Simulation summary

r2SCAN+rVV10//rev-vdW-DF2 run on reaction SiH3N(CH3)2* → SiH2N(CH3)2* + H* on Si-terminated PtSi(011) (axes b < a < c) precovered with 3.8 PF3 per nm², 1.58 nm² surface supercell (remark: the same calculation in rev-vdW-DF2 missed its lab check on clean surfaces' barriers; counts from the reactant's rearranged layer) finished: TS energy shift, covered minus clean surface, gas-referenced = 0.45 eV
RPBE//rev-vdW-DF2 run on elementary step H₂* → 2 H* on the Al/Co-terminated (110) surface of CoAl bearing 3.3 preadsorbed N(CH₃)₂ per nm², 0.91 nm² surface supercell (remark: the saddle is mainly another motion than the bond's breaking; the clean surface's value is doubtful) finished: TS energy shift, covered minus clean surface, gas-referenced = 0.07 eV
optB88-vdW//rev-vdW-DF2 run on reaction Co(acac)3* → Co(CH3C(O)CHC(CH2)O)(acac)2* + H* on Si-terminated CoSi2(111) precovered with 4.0 I per nm², 1.49 nm² cell, acac: acetylacetonate (remark: the same calculation in rev-vdW-DF2 missed its lab check on clean surfaces' barriers; it binds differently on the clean surface) finished: TS energy shift, covered minus clean surface, gas-referenced = 0.38 eV
rev-vdW-DF2 run on reaction NiCp2* → Ni(Cp)* + (Cp)* on Ni/Si-terminated NiSi(111) precovered with 2.6 N(CH3)2 per nm², 1.54 nm² surface supercell (remark: this method missed its lab check on clean surfaces' barriers; only an estimate, as no saddle converged; the clean surface's value is doubtful) finished: TS energy shift, covered minus clean surface, gas-referenced = 0.76 eV
RPBE//rev-vdW-DF2 run on reaction AlH3(N(CH3)3)* → AlH3* + N(CH3)3* on Al/Ni-terminated NiAl(110) precovered with 3.0 Me-amd per nm², 1.64 nm² cell, Me-amd: N,N'-dimethylacetamidinate (remark: getting through the layer probably has a higher barrier; it binds differently on the clean surface; the clean surface's cell may differ in width; the clean surface's value is doubtful) finished: TS energy shift, covered minus clean surface, gas-referenced = 3.23 eV
rev-vdW-DF2 run on the reaction MoO2F2* → MoOF2* + O* on Mo(110) precovered with 10.7 Si per nm², 1.12 nm² cell (remark: this method missed its lab check on clean surfaces' barriers; the barrier may be too high, as the path starts above the reactants' lowest state; the clean surface was searched harder than the layer) finished: TS energy shift, covered minus clean surface, gas-referenced = 2.78 eV
optB88-vdW//rev-vdW-DF2 run on the reaction Co(iPr-amd)2* → Co(CH3CH(CH2)NC(CH3)NCH(CH3)CH3)(iPr-amd)* + H* on Co/Si-terminated CoSi(100) precovered with 5.1 Cl per nm², 1.56 nm² cell, iPr-amd: N,N'-diisopropylacetamidinate (remark: the same calculation in rev-vdW-DF2 missed its lab check on clean surfaces' barriers; the surface itself rearranges; the layer rearranges into a higher form than its reference, and a lower one may exist; the clean surface was searched harder than the layer; it binds differently on the clean surface) finished: TS energy shift, covered minus clean surface, gas-referenced = 3.21 eV
r2SCAN+rVV10//rev-vdW-DF2 run on SiH₂I₂* → SiH₂I* + I* on Si-terminated IrSi(011) (b < a < c) with 8.9 Cl nm⁻² preadsorbed, 1.57 nm² surface supercell (remark: the same calculation in rev-vdW-DF2 missed its lab check on clean surfaces' barriers; DFT didn't follow the whole path; it binds differently on the clean surface; the clean surface's value is doubtful) finished: TS energy shift, covered minus clean surface, gas-referenced = 0.72 eV
rev-vdW-DF2 run on the reaction SiH3N(CH3)2* → SiH2N(CH3)2* + H* on Si-terminated C54-TiSi2(111) precovered with 8.8 Br per nm², 1.36 nm² cell (remark: this method missed its lab check on clean surfaces' barriers; the layer has a lower arrangement that the search missed; the surface itself rearranges; the search may have missed a lower arrangement of the layer; may include a further rebuilding of the surface; the layer is metastable; it binds differently on the clean surface) finished: TS energy shift, covered minus clean surface, gas-referenced = 1.93 eV
optB88-vdW//rev-vdW-DF2 run on H₂* splitting into 2 H* on Rh(111) precovered with 1.9 hfac per nm², 1.57 nm² cell, hfac: hexafluoroacetylacetonate (remark: the same calculation in rev-vdW-DF2 missed its lab check on clean surfaces' barriers; the clean surface's cell may differ in width) finished: TS energy shift, covered minus clean surface, gas-referenced = 0.05 eV
rev-vdW-DF2 run on Ru(acac)2(CO)₂* ⟶ Ru(CH₃C(O)CHC(CH₂)O)(acac)(CO)₂* + H* over Ru(101̄5) at a precoverage of 5.9 Si nm⁻², 1.69 nm² cell, acac: acetylacetonate (remark: this method missed its lab check on clean surfaces' barriers; the clean surface was searched harder than the layer) finished: TS energy shift, covered minus clean surface, gas-referenced = 1.64 eV
rev-vdW-DF2 run on the reaction AlH(CH3)2* → Al(CH3)2* + H* on Al/Sc-terminated Al3Sc(111) precovered with 2.5 (MeCp) per nm², 2.03 nm² cell (remark: this method missed its lab check on clean surfaces' barriers; the surface itself rearranges; the layer rearranges into a higher form than its reference, and a lower one may exist; may include a further rebuilding of the surface; the clean surface was searched harder than the layer; the clean surface's cell may differ in width) finished: TS energy shift, covered minus clean surface, gas-referenced = 0.67 eV
r2SCAN+rVV10//rev-vdW-DF2 run on reaction Ir(MeCp)(cod)* → Ir(MeCp)* + cod* on Ir(211) precovered with 7.7 NH per nm², 1.82 nm² cell, cod: 1,5-cyclooctadiene (remark: the same calculation in rev-vdW-DF2 missed its lab check on clean surfaces' barriers; DFT didn't follow the whole path; it binds differently on the clean surface; the clean surface's value is doubtful) finished: TS energy shift, covered minus clean surface, gas-referenced = 4.61 eV
rev-vdW-DF2 run on SiH₂Cl₂* → SiH₂Cl* + Cl* on F-precovered, Si-terminated NbSi₂(101̄2) (16.3 F/nm²), 1.53 nm² surface supercell (remark: this method missed its lab check on clean surfaces' barriers; the layer has a lower arrangement that the search missed; the barrier may be far too high, as the path may not begin at the reactant's lowest pose; the surface itself rearranges; counts from the reactant's rearranged layer; the top may be too high, as its layer is in a higher form than the reactant's; may include a further rebuilding of the surface; it binds differently on the clean surface) finished: TS energy shift, covered minus clean surface, gas-referenced = 5.80 eV
optB88-vdW//rev-vdW-DF2 run on SiH₂Cl–Cl bond-breaking step SiH₂Cl₂* → SiH₂Cl* + Cl* on Si-terminated TaSi₂(101̄2) with 7.9 CH₃O nm⁻² preadsorbed, 1.53 nm² surface supercell (remark: the same calculation in rev-vdW-DF2 missed its lab check on clean surfaces' barriers; the layer has a lower arrangement that the search missed; the saddle has no imaginary mode on a rigid slab; the surface itself rearranges; counts from the reactant's rearranged layer; the top may be too high, as its layer is in a higher form than the reactant's; the search may have missed a lower arrangement of the layer; may include a further rebuilding of the surface; a lower path, on which other bonds change too, may exist; the barrier may be too low, as DFT didn't follow the whole path; it binds differently on the clean surface) finished: TS energy shift, covered minus clean surface, gas-referenced = 0.94 eV
rev-vdW-DF2 run on SiCl₄* scission to SiCl₃* + Cl* over Ni-terminated δ-phase Ni₂Si (100) (lattice axes b < a < c) carrying 2.9 preadsorbed PF₃ per nm², 1.05 nm² surface supercell (remark: this method missed its lab check on clean surfaces' barriers; the layer rearranges into a higher form than its reference, and a lower one may exist; the saddle is mainly another motion than the bond's breaking; the clean surface's value is doubtful) finished: TS energy shift, covered minus clean surface, gas-referenced = 0.35 eV
RPBE//rev-vdW-DF2 run on elementary step CO₂* → CO* + O* on the O-precovered (17.0 per nm²) Si-terminated Mo₃Si(110) surface, 1.35 nm² surface supercell (remark: the layer has a lower arrangement that the search missed; the surface itself rearranges; counts from the reactant's rearranged layer; the top may be too high, as its layer is in a higher form than the reactant's; the search may have missed a lower arrangement of the layer; may include a further rebuilding of the surface; it binds differently on the clean surface) finished: TS energy shift, covered minus clean surface, gas-referenced = 1.77 eV
rev-vdW-DF2 run on dissociation of adsorbed SiH₃CH₃ into adsorbed SiH₂CH₃ and H on F-covered, Si-terminated tetragonal WSi₂(112) (16.9 F nm⁻²), 1.24 nm² surface supercell (remark: this method missed its lab check on clean surfaces' barriers; the layer has a lower arrangement that the search missed; the surface itself rearranges; counts from the reactant's rearranged layer; the top may be too high, as its layer is in a higher form than the reactant's; may include a further rebuilding of the surface; it binds differently on the clean surface) finished: TS energy shift, covered minus clean surface, gas-referenced = 1.52 eV
optB88-vdW//rev-vdW-DF2 run on SiHCl₃(ads) → SiCl₃(ads) + H(ads) on Si-terminated RhSi(011), MnP structure with axes b < a < c, at an F precoverage of 10.1 nm⁻², 1.58 nm² surface supercell (remark: the same calculation in rev-vdW-DF2 missed its lab check on clean surfaces' barriers; the layer has a lower arrangement that the search missed; the surface itself rearranges; counts from the reactant's rearranged layer; the top may be too high, as its layer is in a higher form than the reactant's; may include a further rebuilding of the surface; it binds differently on the clean surface) finished: TS energy shift, covered minus clean surface, gas-referenced = 0.69 eV
rev-vdW-DF2 run on reaction SiHCl₃* → SiHCl₂* + Cl* on Si-terminated tetragonal MoSi₂(112) precovered with 4.0 PF₃ per nm², 1.24 nm² surface supercell (remark: this method missed its lab check on clean surfaces' barriers; the layer has a lower arrangement that the search missed; the search may have missed a lower arrangement of the layer; only an estimate, as no saddle converged; it binds differently on the clean surface) finished: TS energy shift, covered minus clean surface, gas-referenced = 0.07 eV
r2SCAN+rVV10//rev-vdW-DF2 run on C₂H₅(ads) → C₂H₄(ads) + H(ads) on NiSi₂(111) (Si termination, Si precoverage 15.6 nm⁻²), 1.15 nm² surface supercell (remark: the same calculation in rev-vdW-DF2 missed its lab check on clean surfaces' barriers; the barrier may be too high, as the path starts above the reactants' lowest state; the surface itself rearranges) finished: TS energy shift, covered minus clean surface, gas-referenced = 0.48 eV